DFT results

Q: What does rev-vdW-DF2 give for the decomposition SiN(CH₃)₂* ⟶ N(CH₃)₂* + Si* over Si-terminated Mo₃Si(110) (remark: this method missed its lab check)?
A: The transition-state energy relative to the adsorbed reactant is 0.21 eV.

Q: What does B2GP-PLYP-D3(BJ)//ωB97X-D3(BJ) give for the dissociation of an isolated MoCl₄Br molecule into MoCl₄ and Br⁻ upon capture of a free electron (remark: not checked against measurements)?
A: The thermochemical threshold at 0 K is -1.73 eV.

Q: What does HSE06 on r2SCAN geometries give for an In atom (bonded to 5 O; 2.97 Å from the defect) at interstitial H (charge -1; as H on metal; nearest metals Zn at 1.7 Å, Zn at 1.7 Å, In at 3.0 Å, In at 3.2 Å and Ga at 3.3 Å) in amorphous In-Ga-Zn-O (In:Ga:Zn = 3:1:2) (remark: such values missed their lab check, which had only other elements; a learned potential made the glass; the structure isn't a minimum in HSE06; usually not the lowest form at this charge; includes a lasting rearrangement of the glass)?
A: The quadrupole coupling constant C_Q of ¹¹⁵In is 121 MHz.

Task: estimate the optB86b-vdW on r2SCAN geometries result for Mg_Sc in cubic Al₃Sc (scandium trialuminide) (Pm3̄m) (chemical potentials bounded by the elemental phases or spontaneous vacancy formation, competing compounds not considered) (remark: not checked against measurements).
Answer: E_sol(Mg), Al-rich, μ_Mg = E_bulk(Mg) 0.31 eV and E_sol(Mg), Sc-rich, μ_Mg = E_bulk(Mg) 2.23 eV

Task: estimate the r2SCAN meta-GGA result for Y_W in W (tungsten) (remark: the same calculation in PBEsol missed its lab check).
Answer: diagonal component of the isotropic elastic dipole tensor, P_11 = P_22 = P_33 (positive for lattice expansion) 13.6 eV

Task: estimate the r2SCAN+rVV10 result for a free-standing (010) film of 6 cation layers cut from monoclinic (P21/c) ZrO2 (with 3 H2O taken up on each face per 27 Å² cell) (remark: not checked against measurements; some molecules are loosely bound and turn easily; sensitive to the arrangement of H; the k-mesh can miss a band edge).
Answer: E_vac − E_VBM averaged over both surfaces 5.85 eV, electron affinity E_vac − E_C (avg. of both sides) 1.55 eV and calculated VBM–CBM gap (counting any surface states) 4.3 eV

Q: What does r2SCAN+rVV10//rev-vdW-DF2 give for the H-transfer step from adsorbed CHCHCH to the Rh(211) surface, CHCHCH* → CHCHC* + H* (remark: the same calculation in rev-vdW-DF2 missed its lab check; the slab's lower magnetic state isn't used)?
A: The transition-state energy relative to the adsorbed reactant is 0.19 eV.

Q: What does scalar-relativistic MP2 give for an isolated neutral Si–Kr atom pair (lowest-energy state found, zero impact parameter, as a function of c.m. collision energy) (remark: not checked against measurements)?
A: The distance of closest approach at 1 eV is 2.225 Å, the distance of closest approach at 3 eV is 1.938 Å, the distance of closest approach at 10 eV is 1.622 Å, the distance of closest approach at 30 eV is 1.339 Å, the distance of closest approach at 100 eV is 1.019 Å and the distance of closest approach at 300 eV is 0.737 Å.

Q: What does rev-vdW-DF2 give for the band of the wag of CH2 bonded to C and N (2 modes per cell) at the reacting site after the step N-H* + Hf(NEtMe)4 → N-Hf(NEtMe)3* + HNEtMe on AlN(101̄0) passivated with one NH₂ group on every outermost Al and one H atom on every outermost N (cell area 0.9 nm²) (remark: the product may have lower forms)?
A: The intensity-weighted harmonic frequency ΣI_iω_i/ΣI_i is 1321 cm^-1.

Q: What does RPBE//r2SCAN+rVV10 give for the reaction aniline → NHPh* + H* (by N-H scission) on clean Cu(111) (0.88 nm² supercell) (remark: r2SCAN+rVV10 missed its lab check on barriers)?
A: The ΔE‡ (from the adsorbed state) is 1.80 eV and the apparent activation energy relative to the separated reactants is 2.31 eV.

Q: What does HSE06 hybrid DFT give for Ti-doped m-ZrO₂ (P21/c), 25 cat% Ti (unstressed, disorder represented by a single Zr₂₄Ti₈O₆₄ quasirandom cell) (remark: not checked against measurements)?
A: The calculated VBM–CBM gap (counting any defect levels) is 4.5 eV.

Q: What does r2SCAN meta-GGA give for Co at the coincidence interface of Rh(111) with Ti-terminated TiN(111) (one solute atom per 1.00 nm², matched at 16:13 surface cells, rotated by 13.9°, TiN strained by -0.4% and -0.4%) (remark: not checked against measurements; an idealized interface, with no sites tried inside the TiN; the conductor would break within itself first)?
A: The E_seg^FS, solute from a bulk substitutional site in Rh to the TiN fracture surface (negative = binding) is 0.53 eV.

Task: estimate the transition-state theory on HSE06-D3(BJ)//r2SCAN+rVV10 result for the reaction CHO2* + H2O → HCOOH + OH* at a full inhibitor layer of HCOOH (bound by HCOOH + NH2* → CHO2* + NH3; 4.3 per nm²) on non-crystalline Si₃N₄ with 4.3 surface NH₂ and 4.3 surface NH per square nanometer (1.16 nm² surface unit cell, gas-phase pressure of 10 Pa) (remark: r2SCAN+rVV10 missed its lab check on layers' densities and losses; its edge-sharing tetrahedra may be unusually reactive; one patch of a glass that a learned potential made; the slab has a lower form).
Answer: Arrhenius E_a of the reaction from the adsorbed state at 250 °C 0.69 eV, log10(k/s⁻¹) from the adsorbed state at 250 °C 4.3, log k_b (base 10, backward reaction, s⁻¹) at 250 °C 7.8 and log10 of the reactive sticking coefficient at 250 °C -7.8

Task: estimate the BEEF-vdW on rescaled rev-vdW-DF2 geometries result for substitutional Sc at the Al site 2.1 Å below the Al/Ni-terminated NiAl(110) surface (remark: the same calculation in rev-vdW-DF2 missed its lab check on pure metals).
Answer: substitutional energy of Sc at the Al site (μ_Sc and μ_Al from the pure solids) 0.39 eV and segregation energy E_seg with respect to the same type of site at a depth of 4.2 Å (negative if this site is favoured) -0.13 eV

Task: estimate the rev-vdW-DF2//r2SCAN+rVV10 result for the reaction HF(g) → F(surface) + 1/2 H2(g) on initially bare Si(100), with buckled dimers (p(2×2)), after adsorbing 1.7 F per nm² (1.18 nm² cell) (remark: r2SCAN+rVV10 missed its lab check on metals).
Answer: mean differential reaction energy over the range from zero to this coverage -1.88 eV

Task: estimate the r2SCAN meta-GGA result for an unsupported (111) film with a thickness of 1.77 nm, made of cubic RuSi (ruthenium monosilicide) (Pm3̄m) (atomic layers: 21, termination: Si on both faces).
Answer: g(E_F), electronic density of states per atom at the Fermi level 0.163 states/(eV atom)

Task: estimate the rev-vdW-DF2 result for cubic Al₁₂W (Im3̄).
Answer: volume 17 Å3/atom

Task: estimate the LAK on r2SCAN geometries result for a Ga atom (bonded to 4 O; 3.53 Å from the defect) at an O vacancy holding one H (charge -1; as H on metal; the missing O was bonded to 3 Ga; nearest metals Ga at 1.8 Å, Ga at 2.2 Å, Ga at 2.4 Å, Ga at 2.8 Å and Zn at 3.2 Å) in amorphous In-Ga-Zn-O (In:Ga:Zn = 1:4:1) (remark: such values missed their lab check; a learned potential made the glass; it may ionize in a larger cell; metals trap two of the electrons, and in HSE06 such forms are almost never as stable as charge +1).
Answer: ⁷¹Ga C_Q 20.5 MHz

Task: estimate the transition-state theory on r2SCAN+rVV10 result for NH3 adsorbed on a full inhibitor layer of (dimethylamino)trimethylsilane (bound by SiMe3(NMe2) + H* → SiC3H9* + C2H7N; 0.7 per nm²) on methylated a-SiO₂ (SiOCH model) with 2.8 Si-CH₃ and 1.4 OH per nm² (1.45 nm² supercell) (remark: this method missed its lab check on layers' densities and losses; one patch of a glass that a learned potential made; the slab may have a lower form).
Answer: Arrhenius parameter E_a of molecular desorption at 250 °C 0.25 eV, log10 of the prefactor of molecular desorption in s⁻¹ at 250 °C 14.1, log10(k_des/s⁻¹) for molecular desorption at 150 °C 11.1, log10(k_des/s⁻¹) for molecular desorption at 250 °C 11.7, log10(k_des/s⁻¹) for molecular desorption at 350 °C 12.0 and log10(k_des/s⁻¹) for molecular desorption at 450 °C 12.3

Q: What does ωB97M-V//ωB97X-D3(BJ) give for the gas-phase dissociative electron attachment e⁻ + Sn(OH)(dmamp) → Sn(OH) + dmamp⁻ (dmamp: 1-dimethylamino-2-methyl-2-propoxo) (remark: not checked against measurements)?
A: The thermochemical threshold at 0 K is 2.28 eV.

Task: estimate the r2SCAN meta-GGA result for cubic PtAl₂ (platinum dialuminide) (Fm3̄m) (fluorite structure, uniaxial tension along [111], all other stress components relaxed).
Answer: strain energy at 1% tensile strain 0.7 meV atom⁻¹, strain energy at 2.5% tensile strain 4.3 meV atom⁻¹, strain energy at 5% tensile strain 16.4 meV atom⁻¹, strain energy at 7.5% tensile strain 35.7 meV atom⁻¹, strain energy at 10% tensile strain 60.5 meV atom⁻¹ and strain energy at 12.5% tensile strain 89.5 meV atom⁻¹

Q: What does rev-vdW-DF2 give for adsorbed H atom on Cl-precovered Mo(321), Cl precoverage 9.0 × 10¹⁴ cm⁻² (surface cell area 1.11 nm²) (remark: this method missed its lab check on clean surfaces)?
A: The E_f [reference species: H₂(g)] is -0.44 eV and the ΔE_ads relative to the clean surface (positive = weaker adsorption) is 0.33 eV.

Task: estimate the LAK on r2SCAN geometries result for a Zn atom (neighbours O at 1.94, 1.95 and 1.96 Å; nearest metal Ga at 2.71 Å; 2.39 Å from the defect) at an O vacancy holding two H (charge +1; as H2; the missing O was bonded to 2 Ga and 2 Zn; nearest metals Ga at 1.9 Å, Zn at 2.4 Å, Zn at 3.0 Å, Zn at 3.0 Å and Ga at 3.1 Å) in amorphous Ga-Zn mixed oxide with a molar Ga-to-Zn ratio of 1:1 (remark: not checked against measurements; a learned potential made the glass; the isotropic part lacks core polarization; this form is never the stable one in HSE06).
Answer: isotropic ⁶⁷Zn hyperfine coupling constant 113 MHz, ⁶⁷Zn hyperfine coupling A_xx (smallest-magnitude principal value) 105 MHz, ⁶⁷Zn HFC tensor principal value of intermediate magnitude 107 MHz and largest-magnitude principal value of the ⁶⁷Zn hyperfine tensor 126 MHz

Task: estimate the ωB97X-D3(BJ) result for the gas-phase reaction Ru(tmm)(CO)2 + Si(OH)(CH3)(OSiH3)2 → RuH(OSi(CH3)(OSiH3)2)(tmm)(CO)2 (second reactant: a molecular model of a silanol beside a methyl; surface modeled: a low-k organosilicate; tmm: trimethylenemethane).
Answer: net charge on the Ru atom in reactant 1 by Hirshfeld partitioning 0.34 e, r(H-O) for the reacting bond of reactant 2 0.96 Å and MBO(H–O) for the reacting bond in the second reactant 0.93